BiSb3 (space group R3m), (11-20) surface, 6.6 Å film | PBEsol (remark: doubtful: the gap is so narrow that the bands may be crossed or inverted) | theoretical Eg^dir 0.225 eV
orthorhombic AgLiS (100) surface (space group Cmcm), 9.0 Å film | PBE+D3 | CBM depth below vacuum 2.98 eV
tetragonal Zr2N (001) surface (space group P42/mnm), 8.2 Å film | rev-vdW-DF2 | surface energy 2.44 J/m²
monoclinic Zr2Pt2Si3Ge (space group Pm) | MACE-MPA-0 (machine-learned potential) | compression modulus 105 GPa
beta-lead monoxide, free-standing 2D crystal, 1 layer | r²SCAN+rVV10 | cleavage energy 0.36 J/m²
trigonal TiCrS2 (space group P-3m1) | PBE | cell parameter a 3.390 angstrom | cell length c 5.952 angstrom | density 4.596 g/cc | mean distance to the closest neighbouring atom 2.444 angstrom | shortest interatomic distance d_min 2.429 angstrom
rhombohedral HgZnSTe (space group R3m) | PBE | cell parameter a 4.289 angstrom | cell length c 42.49 angstrom
monoclinic Pd2Co3NiO6 (100) surface (space group C2/m), 14.2 Å film | PBE (remark: doubtful) | DOS within ~0.2 eV of EF 0.357 states/eV per atom